formula; space group; functional; remark; ΔE_f [eV/atom]
InGa3Al2P6; Pmm2; r2SCAN+D4+SOC; doubtful: it includes the strain energy of another functional's geometry; -0.55
Mg2Cd2SeS3; P1; DFT-r2SCAN; -; -1.14
Ge2SO3; P21; SevenNet-0 (machine-learned potential); -; -1.26
TaVC; P31m; DFT-HSE06; -; -0.63